Within r2SCAN+rVV10, GeSb2Te4 (R3m) is found to have a calculated lowest direct bandgap of 0.275 eV.
Within PBEsol, the (110) surface of zinc-blende TiC (F-43m) (5.0 Å film) is found to have a calculated energy gap of 0.00 eV.